* amorphous InGaZnO₄ quenched at 3 K/ps, 24 Ga atoms, defect-free, quenched sample 4: HSE06 on r²SCAN geometries (remark: such values missed their lab check; a learned potential made the glass) mean size of the quadrupole coupling C_Q of ⁷¹Ga (over all) 16.8 MHz, mean size of the quadrupole coupling C_Q of ⁷¹Ga (over the 17 bonded to 4 O) 17.6 MHz, mean size of the quadrupole coupling C_Q of ⁷¹Ga (over the 7 bonded to 5 O) 14.9 MHz